[hybrid DFT (HSE06)] RbLiBr2 in Immm, (100) surface, 10.7 Å film: valence band maximum below the vacuum level = 6.67 eV
[r2SCAN+SOC] Al2PdPtZr2 in #187, Ag substituting for Pd, on 1 of 6 sublattice sites (remark: doubtful): substitution energy = 1.26 eV
[r2SCAN-L] Rh3TiZr2 in #71 (remark: doubtful: it includes the strain energy of another functional's geometry): formation enthalpy = -0.81 eV per atom
[PBEsol+DMFT] wurtzite BP in P63mc, Cr substituting for B, 1 in 36: largest local d moment surviving at long times in the paramagnet = 2.964 Bohr magnetons, instantaneous d-shell moment (maximum over sites) = 3.264 Bohr magnetons
[DFT (r2SCAN)] Mg2In2La2PtLi in P1: density of electronic states g(E) within roughly 0.4 eV on either side of the Fermi level = 0.558 states/eV per atom
[r2SCAN+rVV10] Fe2Pd5Au in Pbam, neutral Pd vacancy (site 1 of 3), 32-atom cell, from the pure elements (remark: doubtful: it includes the strain energy of another functional's geometry): ΔE_f = 1.71 eV
[r2SCAN+D3(BJ)-ATM] ordered Hg0.75Zn0.25Te(100) slab in #121, film thickness 6.4 Å (remark: doubtful: the cells may differ in a second way, such as a distortion that only some of them made, so their differences needn't come from the stated change): computed min. direct gap = 1.413 eV
[BEEF-vdW] AlNiPd4P in #123, Zn substituting for Pd, on 1 of 16 sublattice sites: density of electronic states g(E) within roughly 0.4 eV on either side of the Fermi level = 0.335 states/eV per atom
[DFT (PBEsol)] FeSr2O3(010) slab in #71, film thickness 7.6 Å: E_surf = 0.97 J/m^2
[r2SCAN+D3(BJ)-ATM] ScLuLa2O6 in #187 (remark: doubtful): hole eff. mass (directional harmonic avg.) = 2.207 m_e
[LDA+U] AmCl3 in P63/m, (0001) surface, 4.1 Å film: E_surf = 0.17 J/m^2
[MACE-MPA-0 (machine-learned potential)] Ru5Zr4Y(101) slab in #123, film thickness 9.6 Å: E_surf = 2.27 J/m^2
[PET-OMat-S (machine-learned potential)] ordered MgSe0.25S0.25Te0.5 in #82: bulk modulus B = 40 GPa
[DFT (r2SCAN)] Ru2YCP(100) slab in #63, film thickness 3.7 Å: mean distance to the closest neighbouring atom = 2.082 Å, geometric slab thickness excluding atomic radii = 2.374 Å, separation of the closest pair of atoms = 1.840 Å
[DFT (PBEsol)] β-tungsten, substitutional Mn impurity (12-fold site), on 1 of 32 sublattice sites: cell parameter a = 5.016 Å, avg. dopant–NN distance (12 neighbors) = 2.767 Å, change in cell volume per atom = -1.003 %
[vdW-DF] Rb2AgRhCl6 in Fm-3m, (110) surface, 10.5 Å film: valence band maximum below the vacuum level = 5.79 eV
[r2SCAN+rVV10] CuAu-ordered copper indium sulfide, Cr substituting for In, on 1 of 8 sublattice sites: substitution energy = 0.42 eV
[BEEF-vdW] UB2O6, sheet: valence band maximum below the vacuum level = 8.29 eV
[hybrid DFT (HSE06)] Ga2S2Se in #109, Al substituting for Ga, on 1 of 12 sublattice sites (remark: doubtful: it includes the strain energy of another functional's geometry): substitution energy = -0.92 eV
[mBEEF] ScMgNO in #123, neutral vacant Mg site, 32-site supercell, all Δμ = 0 relative to the elemental phases: ΔE_f = 5.91 eV
[DFT (r2SCAN)] CoCeGe3(100) slab in #107, film thickness 6.4 Å (remark: doubtful: the cell isn't fully relaxed): electron work function = 4.01 eV
[DFT (r2SCAN)] Al11Hf5 in #99, Zn substituting for Al (site 2 of 7), on 1 of 22 sublattice sites: substitution energy = 0.09 eV
[DFT (r2SCAN)] Ga4BAs3Sb2 in #160, neutral B antisite on the Ga site (site 1 of 4), periodic cell with 40 atoms: average outward breathing displacement of the defect's nearest neighbours = -0.237 Å, largest displacement of a host atom = 0.244 Å
[r2SCAN+D3(BJ)-ATM] CuSe2Cl in #14, 2D sheet, 1 ML: computed electronic band gap = 0.95 eV; vs measured: bulk CuSe2Cl (P21/c): optical gap = 1.6 eV (single crystal, 298 K, spectral reflectance)